Calculated properties

the reaction CO* → C* + O* on Ni/Si-terminated NiSi(111) precovered with 8.6 CO per nm², 1.16 nm² cell | harmonic transition-state theory on RPBE//rev-vdW-DF2 (remark: the layer rearranges into a higher form than its reference, and a lower one may exist; the barrier may be far too high, as the path may not begin at the reactant's lowest pose; the surface itself rearranges) | log10 k_fwd (s⁻¹) at 200 °C -3.8 | log10 k_fwd (s⁻¹) at 300 °C -1.0 | log10 k_fwd (s⁻¹) at 400 °C 1.1
the reaction Si2H6* → SiH3SiH2* + H* on Si-terminated TaSi2(10-12) precovered with 7.9 Br per nm², 1.53 nm² cell | rev-vdW-DF2 (remark: this method missed its lab check on clean surfaces' barriers; the surface itself rearranges; an adsorbed state may be short-lived; the layer has a lower arrangement that the search missed; the saddle has no imaginary mode on a rigid slab; the layer rearranges into a higher form than its reference, and a lower one may exist; may include a further rebuilding of the surface; DFT didn't follow the whole path) | reverse activation barrier from the separately adsorbed products 0.48 eV
single Re atom on S-deficient freestanding monolayer 1T-TiS2, with a closest pair of S atoms removed from the top and bottom surfaces | rev-vdW-DF2 on r2SCAN+rVV10 geometries (remark: not checked against measurements; the empty opening is metastable; assumes that the spin changes freely; a lower state that displaces an atom of the sheet isn't counted) | out-of-plane migration barrier through the layer, starting at the deepest site 1.26 eV
GaN (space group #186), recoil event initiated on the nitrogen sublattice, wurtzite structure, bonded to 4 Ga, 192-atom cell at 0 K, kicked about 3° off the line of one of its bonds, away from that neighbour, 68° from pointing at a bonded neighbour, 107° from the c axis, on a line that passes 1.4 Å from the N atom 4.3 Å ahead, one trajectory after a recoil of 17.2 eV | r2SCAN molecular dynamics | PKA displacement at t = 291.72 fs 4.14 Å | PKA displacement at t = 439.48 fs 4.45 Å
Cl diffusion along the coincidence interface of Ir(111) with bcc Ta(110), matched at 6:5 surface cells, rotated by 19.5°, Ta strained by 0.8% and -1.3% | r2SCAN (remark: this method missed its lab check; an idealized interface; metastable, as the host can rebuild around the defect) | E_seg relative to the most stable bulk Ir site (negative = bound) -1.74 eV
short-circuited IrO2(100)/Hf0.5Zr0.5O2(001)/IrO2(100) capacitor with a polar Pca2_1 film and O-terminated electrodes, 8 cation planes thick, ordered alloy, rutile IrO2 strained to fit the film, abrupt single-domain model, polarization counted from cubic fluorite, with 1/2 O added for each outermost cation at its top interface, polarized toward the top interface, reached by spontaneous reversal from the opposite polarity, planes counted from the interface that the polarization points away from | r2SCAN+rVV10 (remark: not checked against measurements) | average atoms-in-molecules (AIM) charge per cation in cation layer 7 2.66 e | average atoms-in-molecules (AIM) charge per cation in cation layer 8 2.64 e
thermal atomic layer deposition of TiSi2 from TiCl4 followed by SiH2I2 on the Si/Ti-terminated (131) surface of C54-TiSi2 (indexed with a < b < c), doses: 10 Pa for 2 s then 100 Pa for 10 s, with 5 s purges | a mean-field microkinetic model on RPBE//rev-vdW-DF2 (worse than guessing on published processes) (remark: this model missed its lab check; some by-products' volatility is assumed; self-limited growth; the amount may depend on the film's assumed reach) | net Si loading per cycle at T = 400 °C 0.83 atoms/nm² | net Ti loading per cycle at T = 400 °C 0.42 atoms/nm²
CHCCHCHCHO* + O* -> CHCCHCHCO* + OH* on Pt (111) | harmonic transition-state theory on rev-vdW-DF2 (remark: this method missed its lab check on barriers) | base-10 logarithm of the per-site forward rate constant in s⁻¹ at 200 °C and unit coverages 0.5 | base-10 logarithm of the per-site forward rate constant in s⁻¹ at 300 °C and unit coverages 2.8 | base-10 logarithm of the per-site forward rate constant in s⁻¹ at 400 °C and unit coverages 4.5 | log10(k_rev/s⁻¹) at 300 °C, per site at unit coverages -3.4